Formula; Space group; Case; Method; Remark; Result
Rh2In2Sn; P-3m1, No. 164; -; HSE; -; electronic density of states near the Fermi level (within about 0.2 eV) 0.334 states/eV per atom
SrMgC4; Cmmm, No. 65; -; r²SCAN; -; "softest optical mode frequency at q = 0 (negative if unstable) -164.1 cm-1; direction-averaged optical dielectric constant 3.427; mean long-wavelength refractive index 1.851"
alpha-Sn; Fd-3m, No. 227; uniaxial strain ∥ [001]: +1.6%, transverse dimensions constant; LDA+SOC; -; electronic density of states near the Fermi level (within about 0.2 eV) 0.096 states/eV per atom
Hf2TaV3C4; C2; -; r²SCAN; -; "crystallographic density D_x 9.812 g/cm3; average nearest-neighbor distance 2.083 angstrom; cell parameter a 5.149 angstrom; b-axis lattice constant 9.777 angstrom; unit cell dimension c 5.149 angstrom; angle β between the conventional lattice vectors a and c 105.3 deg"
MgRuAl; Pmmm, No. 47; -; GGA-PBEsol; -; "electronic density of states near the Fermi level (within about 0.4 eV) 0.514 states/eV per atom; near-E_F spin polarization -2.41 %; highest spin magnetic moment among all atomic sites 0.191 Bohr magnetons"
BaZrPb2O6; P4mm, No. 99; -; r²SCAN; -; calculated E_g 0.8 eV
Hf4N; Pm-3m, No. 221; -; HSE03; -; softest optical mode frequency at q = 0 (negative if unstable) 91.18 cm-1
BaAgInGa2; Imm2, No. 44; -; MACE-MPA-0 (machine-learned potential); without LO-TO splitting; highest-frequency Γ mode without LO–TO splitting 142 cm-1
Li2SiS3; Cc; -; HSE; without LO-TO splitting; highest-frequency Γ mode without LO–TO splitting 601 cm-1
Al5As3Sb2; Imm2; -; r²SCAN; -; "softest optical mode frequency at q = 0 (negative if unstable) 63.03 cm-1; κ_l,avg (300 K) 37.76 W m-1 K-1; directionally averaged lattice thermal conductivity at 300 K without isotope scattering 38.43 W m-1 K-1"
Li2SiSe3; Cc; -; GGA-PBEsol; -; "Hill shear modulus 11.84 GPa; Young's modulus (Voigt–Reuss–Hill average) 31.45 GPa; polycrystalline Poisson's ratio ν (Hill average) 0.328; longitudinal wave velocity of the polycrystalline aggregate 3.670 km/s; shear sound speed (polycrystalline) 1.855 km/s"
NbZn6Sn; P4/mmm, No. 123; -; MACE-MPA-0 (machine-learned potential); -; "second-order elastic constant C11 133.4 GPa; second-order elastic constant C12 79.50 GPa; second-order elastic constant C13 58.06 GPa; second-order elastic constant C33 114.7 GPa; second-order elastic constant C44 -11.37 GPa"